Task: estimate the r2SCAN+rVV10 result for Si(100)-(2×1), with one H on each dimer atom, after replacing 5.1 H per nm² by F (1.18 nm² cell).
Answer: mean Bader charge before the modification (surface Si bonded to 1 F of the added atoms) 0.68 e, mean Bader charge after the modification (surface Si bonded to 1 F of the added atoms) 0.87 e, mean length of the intact back bonds to Si before the modification (surface Si bonded to 1 F of the added atoms) 2.373 Å and mean length of the intact back bonds to Si after the modification (surface Si bonded to 1 F of the added atoms) 2.376 Å

Q: What does r2SCAN+rVV10 give for initially clean bixbyite In₂O₃(111) after adsorption of 5.1 HBr/nm² (1.78 nm² cell) (remark: a rebuilt layer, which a real surface needn't reach)?
A: The mean Bader charge before the modification (surface O bonded to 1 H of the added atoms) is -1.25 e, the mean Bader charge after the modification (surface O bonded to 1 H of the added atoms) is -1.28 e, the mean length of the intact back bonds to In before the modification (surface O bonded to 1 H of the added atoms) is 2.145 Å and the mean length of the intact back bonds to In after the modification (surface O bonded to 1 H of the added atoms) is 2.232 Å.

Task: estimate the r2SCAN+rVV10 result for a rearranged form of amorphous InGaZnO4 with OH, after replacing 6.9 OH per nm² by F (1.16 nm² cell) (remark: one patch of a glass that a learned potential made).
Answer: mean Bader charge before the modification (surface In bonded to 1 F of the added atoms) 1.96 e, mean Bader charge after the modification (surface In bonded to 1 F of the added atoms) 1.99 e, mean length of the intact back bonds to O before the modification (surface In bonded to 1 F of the added atoms) 2.175 Å and mean length of the intact back bonds to O after the modification (surface In bonded to 1 F of the added atoms) 2.148 Å

Task: estimate the r2SCAN+rVV10 result for the hydroxylated (0001) face of hexagonal-phase La₂O₃ in a rearranged configuration with OH, after adsorbing 5.0 molecules of HF per square nanometer (1.20 nm² cell) (remark: a rebuilt layer, which a real surface needn't reach).
Answer: mean Bader charge before the modification (surface La bonded to 1 F of the added atoms) 2.13 e, mean Bader charge after the modification (surface La bonded to 1 F of the added atoms) 2.18 e, mean length of the intact back bonds to O before the modification (surface La bonded to 1 F of the added atoms) 2.496 Å and mean length of the intact back bonds to O after the modification (surface La bonded to 1 F of the added atoms) 2.563 Å

Task: estimate the r2SCAN+rVV10 result for initially bare α-Al2O3(0001), after replacing 0.7 O per nm² by 2 Br each (1.37 nm² cell).
Answer: mean Bader charge before the modification (surface Al bonded to 1 Br of the added atoms) 2.55 e, mean Bader charge after the modification (surface Al bonded to 1 Br of the added atoms) 2.54 e, mean length of the intact back bonds to O before the modification (surface Al bonded to 1 Br of the added atoms) 1.687 Å and mean length of the intact back bonds to O after the modification (surface Al bonded to 1 Br of the added atoms) 1.762 Å

Task: estimate the r2SCAN+rVV10 result for initially clean amorphous HfO₂ after adsorption of 7.5 HCl/nm² (1.20 nm² cell) (remark: a rebuilt layer, which a real surface needn't reach; one patch of a glass that a learned potential made).
Answer: mean Bader charge before the modification (lifted surface O bonded to 2 H of the added atoms) -1.26 e and mean Bader charge after the modification (lifted surface O bonded to 2 H of the added atoms) -1.17 e

Q: What does r2SCAN+rVV10 give for HF-adsorbed α-quartz SiO₂(0001) (4.9 molecules/nm², initially bare with Si–O–Si termination) (1.44 nm² cell) (remark: a rebuilt layer, which a real surface needn't reach)?
A: The mean Bader charge before the modification (lifted surface O bonded to 1 H of the added atoms) is -1.67 e, the mean Bader charge after the modification (lifted surface O bonded to 1 H of the added atoms) is -1.47 e, the mean length of the intact back bonds to Si before the modification (lifted surface O bonded to 1 H of the added atoms) is 1.613 Å and the mean length of the intact back bonds to Si after the modification (lifted surface O bonded to 1 H of the added atoms) is 1.604 Å.

Task: estimate the r2SCAN+rVV10 result for a MgO(100) slab with 8.5 HCl per nm² adsorbed on its originally bare surface (1.41 nm² cell) (remark: a rebuilt layer, which a real surface needn't reach).
Answer: mean Bader charge before the modification (surface Mg bonded to 1 Cl of the added atoms) 1.74 e, mean Bader charge after the modification (surface Mg bonded to 1 Cl of the added atoms) 1.75 e, mean length of the intact back bonds to O before the modification (surface Mg bonded to 1 Cl of the added atoms) 2.095 Å and mean length of the intact back bonds to O after the modification (surface Mg bonded to 1 Cl of the added atoms) 2.103 Å

Task: estimate the r2SCAN+rVV10 result for the (010) surface of β-Ga₂O₃, hydroxylated with 5.8 terminal and 5.8 bridging OH groups per nm², following replacement of 11.6 of these groups per nm² with chlorine atoms (1.37 nm² cell) (remark: a rebuilt layer, which a real surface needn't reach).
Answer: mean Bader charge before the modification (surface Ga bonded to 1 Cl of the added atoms) 1.99 e, mean Bader charge after the modification (surface Ga bonded to 1 Cl of the added atoms) 1.94 e, mean length of the intact back bonds to O before the modification (surface Ga bonded to 1 Cl of the added atoms) 1.912 Å and mean length of the intact back bonds to O after the modification (surface Ga bonded to 1 Cl of the added atoms) 1.897 Å

Q: What does r2SCAN+rVV10 give for initially bare Al(110), after adsorbing 2.2 H per nm² (0.90 nm² cell)?
A: The mean Bader charge before the modification (surface Al bonded to 1 H of the added atoms) is -0.07 e, the mean Bader charge after the modification (surface Al bonded to 1 H of the added atoms) is 0.82 e, the mean length of the intact back bonds to Al before the modification (surface Al bonded to 1 H of the added atoms) is 2.789 Å and the mean length of the intact back bonds to Al after the modification (surface Al bonded to 1 H of the added atoms) is 2.846 Å.

Task: estimate the r2SCAN+rVV10 result for S-covered Ir(111) at a coverage of 5.2 S atoms/nm², starting from the clean surface (0.76 nm² cell).
Answer: mean Bader charge before the modification (surface Ir bonded to 1 S of the added atoms) -0.07 e, mean Bader charge after the modification (surface Ir bonded to 1 S of the added atoms) 0.07 e, mean length of the intact back bonds to Ir before the modification (surface Ir bonded to 1 S of the added atoms) 2.699 Å and mean length of the intact back bonds to Ir after the modification (surface Ir bonded to 1 S of the added atoms) 2.708 Å

Q: What does r2SCAN+rVV10 give for hydroxylated rutile SnO2(110), with 4.7 terminal OH and 4.7 bridging OH per nm², after adsorbing 1.6 HCl per nm² (1.29 nm² cell) (remark: sensitive to the slab's thickness)?
A: The mean Bader charge before the modification (surface Sn bonded to 1 Cl of the added atoms) is 2.60 e, the mean Bader charge after the modification (surface Sn bonded to 1 Cl of the added atoms) is 2.54 e, the mean length of the intact back bonds to O before the modification (surface Sn bonded to 1 Cl of the added atoms) is 2.078 Å and the mean length of the intact back bonds to O after the modification (surface Sn bonded to 1 Cl of the added atoms) is 2.063 Å.

Q: What does r2SCAN+rVV10 give for β-Si₃N₄(0001) precovered with 6.0 F/nm² and 6.0 NH/nm², with 2.7 N/nm² each then replaced by 3 F (1.50 nm² cell) (remark: a rebuilt layer, which a real surface needn't reach; this coverage is unstable against its neighbours, or a lower structure was missed)?
A: The mean Bader charge before the modification (lifted surface Si bonded to 2 F of the added atoms) is 3.27 e, the mean Bader charge after the modification (lifted surface Si bonded to 2 F of the added atoms) is 3.35 e, the mean length of the intact back bonds to N before the modification (lifted surface Si bonded to 2 F of the added atoms) is 1.715 Å and the mean length of the intact back bonds to N after the modification (lifted surface Si bonded to 2 F of the added atoms) is 1.703 Å.

Q: What does r2SCAN+rVV10 give for Br-covered Mo(110) at a coverage of 4.8 Br atoms/nm², starting from the clean surface (0.84 nm² cell)?
A: The mean Bader charge before the modification (surface Mo bonded to 1 Br of the added atoms) is -0.07 e, the mean Bader charge after the modification (surface Mo bonded to 1 Br of the added atoms) is 0.12 e, the mean length of the intact back bonds to Mo before the modification (surface Mo bonded to 1 Br of the added atoms) is 2.695 Å and the mean length of the intact back bonds to Mo after the modification (surface Mo bonded to 1 Br of the added atoms) is 2.703 Å.

Task: estimate the r2SCAN+rVV10 result for the fluorinated (0001) face of wurtzite-phase ZnO carrying 5.6 bridging fluorine atoms per square nanometer, after adsorbing 7.4 molecules of HF per square nanometer (1.08 nm² cell) (remark: a rebuilt layer, which a real surface needn't reach; the polar slab has an unscreened field).
Answer: mean Bader charge before the modification (lifted surface O bonded to 2 H of the added atoms) -1.26 e, mean Bader charge after the modification (lifted surface O bonded to 2 H of the added atoms) -1.26 e, mean length of the intact back bonds to Zn before the modification (lifted surface O bonded to 2 H of the added atoms) 1.994 Å and mean length of the intact back bonds to Zn after the modification (lifted surface O bonded to 2 H of the added atoms) 2.211 Å

Task: estimate the r2SCAN+rVV10 result for initially bare TiN(100) with 8.4 N per nm² removed and 3 F put in place of each (0.71 nm² cell) (remark: a rebuilt layer, which a real surface needn't reach).
Answer: mean Bader charge before the modification (surface Ti bonded to 1 F of the added atoms) 1.78 e, mean Bader charge after the modification (surface Ti bonded to 1 F of the added atoms) 1.89 e, mean length of the intact back bonds to N before the modification (surface Ti bonded to 1 F of the added atoms) 2.110 Å and mean length of the intact back bonds to N after the modification (surface Ti bonded to 1 F of the added atoms) 2.097 Å